Simulation summary

HSE06 at r2SCAN's lattice gives F on O's site next to N on O's site in hexagonal La2O3 [P-3m1] (charge 0, at a 6-fold site of O and a 4-fold site of O, Cs symmetry) a mean distance from N to 4 La neighbours (for the defect's N) of 2.350 Å and a mean distance from F to 6 La neighbours (for the defect's F) of 2.812 Å.
harmonic transition-state theory on optB88-vdW//rev-vdW-DF2 predicts that Ta(CH3O)5(NH3)* → Ta(CH3OH)(CH3O)4(NH2)* on the N-terminated ε-TaN(10-11) surface (remark: the same calculation in rev-vdW-DF2 missed its lab check on barriers; the barrier may be too low, as DFT didn't follow the whole path; a much lower path may exist) has a log10 of the forward rate constant in s⁻¹ (200 °C) of -6.5, a log10 of the forward rate constant in s⁻¹ (300 °C) of -3.1, a log10 of the forward rate constant in s⁻¹ (400 °C) of -0.8 and a log10 of the backward rate constant in s⁻¹ (300 °C) of 1.9.
RPBE predicts that a single In adatom on Mg(0001) (remark: the same calculation in r2SCAN+rVV10 missed its lab check on barriers) has a hopping diffusion barrier in the easiest direction of 0.007 eV.
r2SCAN+rVV10 gives the etch step *TiF2 + *F → TiF3(g) (the Ti is an adatom, and takes F from the terrace) on F-covered Ti(0001) (7.6 F atoms per nm² on the terrace) (simulation cell with a 1.19 nm² cross-section parallel to the surface) (remark: not checked against measurements; r2SCAN+rVV10's magnetism here may be an artefact; the open-shell product is less sure) a reaction energy (to the separated products) of 4.48 eV and a desorption energy of the gaseous product of 3.78 eV.
rev-vdW-DF2 predicts that HfSSe stacked AbC AcB on a HfSe2 layer, its S side down and Se side up (S-Hf-Se) (stacking order: bottom → top, anions: uppercase, in-plane lattices: strained to match) (remark: not checked against measurements) has an electrostatic potential step (vacuum above minus below) of 28.2 mV, an interlayer shear mode of rigid layers of 11.8 cm-1 and an interlayer breathing mode of rigid layers of 27.5 cm-1.
r2SCAN with HSE06 band edges predicts that Si on Ti's site in rhombohedral BaTiO3 [R3m] (in the growth that favours it most, with chemical potentials relative to the elements of -7.38 eV for Si and -8.23 eV for Ti) (remark: not checked against measurements) has a formation energy with Fermi level at valence band top (charge 0) of 1.88 eV and a formation energy with Fermi level in mid gap of 1.88 eV.
DFT (r2SCAN) gives an In atom (bonded to 6 O; to 5 O without the defect; 2.80 Å from the defect) at interstitial H (charge -1; as a hydroxyl; nearest metals In at 2.4 Å, In at 2.7 Å, In at 2.8 Å, Ga at 2.9 Å and In at 3.4 Å) in non-crystalline In–Ga–Zn oxide with [In]:[Ga]:[Zn] = 10:1:1 (remark: such values missed their lab check, which had only other elements; a learned potential made the glass; the structure isn't a minimum in HSE06; it may ionize in a larger cell; metals trap two of the electrons, and in HSE06 such forms are almost never as stable as charge +1; includes a lasting rearrangement of the glass) a quadrupole coupling C_Q of ¹¹⁵In of 457 MHz and a field-gradient asymmetry η of 0.51.
harmonic transition-state theory on r2SCAN+rVV10//rev-vdW-DF2 predicts that the reaction TiCpCl3* → TiCpCl2* + Cl* on Al-terminated Al3Ti(110) precovered with 17.1 Al per nm² (1.4 nm² of surface per periodic cell) (remark: the same calculation in rev-vdW-DF2 missed its lab check on clean surfaces' barriers; the path may rise further; only an estimate, as no saddle converged; may be too fast, as any rise to the separated fragments isn't counted) has a log10 of the forward rate constant in s⁻¹ (200 °C) of 11.0, a log10 of the forward rate constant in s⁻¹ (300 °C) of 11.2, a log10 of the forward rate constant in s⁻¹ (400 °C) of 11.4 and a log10 of the reaction probability per collision from the gas (300 °C) of 0.0.
DD-PBE0 on HSE06 geometries predicts that a gold–indium defect pair (Au_Si–In_Si) in diamond cubic Si (charge -1, spin 1/2, about Cs symmetry, nucleus: Si with 4 Si at 2.36 Å, 3.82 Å from the atom with the most spin, mean of 2 alike) has a net spin on the atom (in its Voronoi cell) of 0.029 electrons.
rev-vdW-DF2 predicts that Ir(C2H4)2Cp adsorbed on Ir(211) precovered with 4.4 CO per nm² (1.82 nm² of surface per periodic cell) (remark: this method missed its lab check on clean surfaces) has a formation energy (against Ir(C2H4)2Cp(g)) of -3.57 eV and a change in adsorption energy from the clean surface (positive if weaker) of 1.35 eV.
r2SCAN on HSE06 geometries predicts that Mg on Zr's site next to Y on Zr's site in monoclinic ZrO2 [P21/c] (charge 0, spin 1/2, about C1 symmetry, nucleus: Zr with 7 O at 2.06 to 2.32 Å, 2.32 Å from the atom with the most spin) (remark: the isotropic part is numerically unsure by about 3 MHz; the isotropic part lacks core polarization; in a test radical the isotropic part was over 25% off the all-electron value) has an isotropic ⁹¹Zr hyperfine coupling a of 4.26 MHz.
r2SCAN+rVV10 gives F-covered Rh(111) at a coverage of 24.1 F atoms/nm², starting from the clean surface (simulation cell with a 0.75 nm² cross-section parallel to the surface) (remark: a rebuilt layer, which a real surface needn't reach; r2SCAN+rVV10's magnetism here may be an artefact; this method missed its lab check on level shifts) a work function of 8.41 eV and a change in work function from the unmodified surface of 3.17 eV.
TASK on r2SCAN geometries gives Sb-site-doped GaSb (F-43m) with 5.5×10²⁰ Se atoms per cm³ (3.12% of that sublattice) (ordered doping with neutral centers, lattice parameters constrained to undoped r2SCAN+rVV10 values, excluding spin-orbit coupling) (remark: the same calculation in HSE06 missed its lab check) a rise of the absorption edge (undoped host with as many electrons in rigid bands) of 0.606 eV, an optical effective mass (undoped host with as many electrons in rigid bands) of 0.176 m_e and a unscreened plasma energy (undoped host with as many electrons in rigid bands) of 2.08 eV.
r2SCAN+rVV10 predicts that the reaction N-SiH(NMe2)2* + N → N-Si(NMe2)2* + NH (hydrogen abstraction by a radical; following N-H* + SiH(NMe2)3 → N-SiH(NMe2)2* + HNMe2; the grafted Si is bonded to one NH of the surface) on β-Si3N4(0001) surface with 6.0 NH2/nm² and 6.0 NH/nm² (calculated in a cell of 1.50 square nanometers) has a N-H distance at the transition state (a bond that the reaction forms) of 1.28 Å, a Si-H distance at the transition state (a bond that the reaction breaks) of 1.80 Å and a lower bound on the transition state's imaginary frequency of 1192 cm-1.
LAK with a full core hole on r2SCAN geometries predicts that an O atom (neighbours Ga at 1.83 Å (which has 4 O), Ga at 1.96 Å (6 O), In at 2.16 Å (6 O)) in amorphous In-Ga-O with In:Ga = 2:1 (pristine, quenched model 2, 1 eV broadening, energies calibrated against the measured ZnO peak) (remark: not checked against measurements; a learned potential made the glass) has a peak cross-section of the O K-edge absorption (1st of 3 peaks) of 1.24 Mb, a peak cross-section of the O K-edge absorption (2nd of 3 peaks) of 0.76 Mb and a peak cross-section of the O K-edge absorption (3rd of 3 peaks) of 0.70 Mb.
r2SCAN+rVV10 gives the reaction B-N + HBr → B-Br + H-N of one molecule with one B-N bond in a-BN with sp² hybridization (TS, one representative scissile bond (originally 1.48 Å), attacked B centre bound to 3 N, leaving-group N bound to 3 B at 105° and 108° to the scissile bond) (remark: the glass is a bond-switching model; the highest of 3 saddles) a distance from the attacked B to the leaving N of 2.73 Å, a distance from the attacked B to the molecule's Br of 2.29 Å, a distance from the molecule's Br to the transferred H of 3.74 Å and a distance from the leaving N to the transferred H of 1.03 Å.